With PBEsol, we obtain for Ce-doped o-ZrO2 (Pca2₁) at 12.5% of the cation sites, with the dopants layered in successive adjacent cation planes perpendicular to b (mechanically free, Zr28Ce4O64 cell, lowest of the unconstrained pathways found for reversing the polarization of 32 formula units) (remark: not checked against measurements) a switching barrier of 15.2 meV per formula unit.
Calculations on Sb on Si's site at the double Shockley stacking fault (6,2) on (0001) in SiC (space group P63mc) (4H polytype, Zhdanov numbers counted towards the Si face, charge +1) with r2SCAN (VASP) (remark: not checked against measurements; uncertain by about 0.01 eV from the potential step across the fault) yield a segregation energy (on the site nearest the fault plane, negative if bound, from the bulk's hexagonal site, from the side of the polar fault on which the guest's energy is lower) of 0.121 eV and a segregation energy (on the lowest site near the fault, negative if bound, from the bulk's hexagonal site, from the side of the polar fault on which the guest's energy is lower) of 0.053 eV.
With PBE0-D3(BJ)//ωB97X-D3(BJ), we obtain for gaseous MoH4 (name: molybdenum tetrahydride) (remark: not checked against measurements) a vertical ionization energy of 9.46 eV, an adiabatic ionization energy (the cation is rearranged) of 7.91 eV, a vertical electron affinity of 0.61 eV, an adiabatic electron affinity of 1.22 eV and an anion vertical detachment energy of 1.68 eV.
With scalar-relativistic PBE0, we obtain for an isolated Zr⁰–Sb⁰ atom pair (lowest-lying state found, measured from the free-atom dissociation limit) (remark: not checked against measurements) an interaction energy (0.35 Å apart) of 8117.4 eV, an interaction energy (0.4 Å apart) of 5571.6 eV, an interaction energy (0.45 Å apart) of 3972.9 eV, an interaction energy (0.5 Å apart) of 2940.0 eV, an interaction energy (0.6 Å apart) of 1702.3 eV and an interaction energy (0.7 Å apart) of 1006.0 eV.